Calculated properties

BeTeO4 (space group I-4) was studied in r2SCAN, where its E_f equals -1.48 eV per atom.

Ru2NbIn (space group P4/mmm) was studied in r²SCAN+rVV10, where its mass density equals 10.64 g/cm^3, its cohesive energy of the solid equals 6.04 eV per atom and its electronic density of states at the Fermi level N(EF) equals 0.355 per eV per atom.

ordered K0.875Na0.125NbO2F2(10-1) surface (space group Pm, #6) was studied in r2SCAN, where its specific surface energy equals 0.41 J/m2.

Ag2PdO2 (space group Immm, #71) was studied in HSE06+D3, where its net magnetic moment μ equals 0.00 μ_B/atom.